r²SCAN run on LaCu2Al4Si in P4/nmm finished: unscreened plasma energy of free electrons = 4.29 eV, least unscreened plasma energy over polarisations = 2.68 eV, lowest plasmon = 14.64 eV, sunlight absorbed by an opaque piece = 42 %, daylight through a 10 nm film = 21 %, width of hyperbolic range = 0.00 eV